GdNpO4 in P4/mmm was studied in r2SCAN, where its density equals 9.88 g/cm³ and its cohesive energy equals 6.85 eV/atom.
Na6MgSe4 in P63mc was studied in r²SCAN+rVV10, where its density equals 2.92 g/cm³, its energy above competing phases equals -5 meV/atom and its cohesive energy equals 3.07 eV/atom.
Within r2SCAN, Na2RhO3 in C2/m is found to have a density of 4.93 g/cm³, an energy above competing phases of -37 meV/atom, a cohesive energy of 4.09 eV/atom and a states at Fermi level of 0.14 per eV per atom.
K3Ni2Cl2F5 in I4/mmm was studied in r2SCAN, where its density equals 3.41 g/cm³, its energy above competing phases equals 18 meV/atom and its cohesive energy equals 3.98 eV/atom.